1. H loss from HCN* to give CN* and H* on the Si-terminated (10-11) facet of hexagonal-phase MoSi2: optB88-vdW//rev-vdW-DF2 (remark: the same calculation in rev-vdW-DF2 missed its lab check; the surface itself rearranges; no saddle, as the path falls straight to the products) energy of the highest point on the proposed path relative to the adsorbed reactant 1.34 eV, barrier along the proposed path, relative to the gas-phase reactant -0.70 eV
2. decomposition of adsorbed Al(CH3)2 to adsorbed Al(CH3) and adsorbed CH3 on the Mo(110) surface: RPBE//rev-vdW-DF2 (remark: no saddle, as the path falls straight to the products) energy of the highest point on the proposed path relative to the adsorbed reactant 0.11 eV
3. reaction Al(CH3CH(CH2)CH3)2(CH3CH(CH3)O)* → Al(CH3CH(CH2)CH3)(CH3CH(CH3)O)* + CH3CH(CH2)CH3* on Al-terminated Al3Ti(110): optB88-vdW//rev-vdW-DF2 (remark: the same calculation in rev-vdW-DF2 missed its lab check; no saddle, as the path falls straight to the products) energy of the highest point on the proposed path relative to the adsorbed reactant 0.03 eV, barrier along the proposed path, relative to the gas-phase reactant -2.08 eV
4. the reaction Mo(cyclo[CCHCHCHCHCH])* → Mo* + cyclo[CCHCHCHCHCH]* on Si-terminated Mo3Si(110): r2SCAN+rVV10//rev-vdW-DF2 (remark: the same calculation in rev-vdW-DF2 missed its lab check; no saddle was found on the path) energy of the highest point on the proposed path relative to the adsorbed reactant 1.70 eV
5. dissociation of adsorbed WOCl2 into adsorbed WCl2 and O on W(110): RPBE//rev-vdW-DF2 (remark: no saddle, as the path falls straight to the products) energy of the highest point on the proposed path relative to the adsorbed reactant 0.48 eV
6. elementary step SiHF2* → SiF2* + H* at the Co/Si-terminated (100) surface of CoSi: r2SCAN+rVV10//rev-vdW-DF2 (remark: the same calculation in rev-vdW-DF2 missed its lab check; a stray imaginary mode, so a lower structure may lie near; no saddle was found on the path; the slab's lower magnetic state isn't used; the top lies below the separated reactants or products) energy of the highest point on the proposed path relative to the adsorbed reactant 0.25 eV
7. SiH2CH3(ads) → SiHCH3(ads) + H(ads) on Si-terminated IrSi(011) (axes b < a < c): rev-vdW-DF2 (remark: this method missed its lab check; no saddle was found on the path) energy of the highest point on the proposed path relative to the adsorbed reactant 0.28 eV
8. surface reaction Si2H6* → SiH3SiH2* + H* on the silicon-terminated (111) face of C54-phase TiSi2 at an initial N(CH3)2 coverage of 3.7 per nm², 1.36 nm² cell: r2SCAN+rVV10//rev-vdW-DF2 (remark: the same calculation in rev-vdW-DF2 missed its lab check on clean surfaces' barriers; an adsorbed state may be short-lived; it may split as it lands; the layer rearranges into a higher form than its reference, and a lower one may exist; the barrier may be far too high, as the top wasn't joined to the reactant; no saddle, as the path falls straight to the products) energy of the highest point on the proposed path relative to the adsorbed reactant 0.84 eV
9. dissociation of Rh(CH3C(CH2)CH3)Cl2* into RhCl2* and CH3C(CH2)CH3* on Al/Rh-terminated RhAl(110): optB88-vdW//rev-vdW-DF2 (remark: the same calculation in rev-vdW-DF2 missed its lab check; no saddle, as the path falls straight to the products) energy of the highest point on the proposed path relative to the adsorbed reactant 0.34 eV
10. surface reaction ZnCl(ads) → Zn(ads) + Cl(ads) on Co(0001): optB88-vdW//rev-vdW-DF2 (remark: the same calculation in rev-vdW-DF2 missed its lab check; no saddle was found on the path) energy of the highest point on the proposed path relative to the adsorbed reactant 0.13 eV
11. reaction Co(EtCp)* → Co* + (EtCp)* on Si-terminated CoSi2(111): rev-vdW-DF2 (remark: this method missed its lab check; no saddle was found on the path) energy of the highest point on the proposed path relative to the adsorbed reactant 1.52 eV
12. SiBr3(ads) → SiBr2(ads) + Br(ads) on Si-terminated NbSi2(10-12): rev-vdW-DF2 (remark: this method missed its lab check; no saddle was found on the path) energy of the highest point on the proposed path relative to the adsorbed reactant 0.09 eV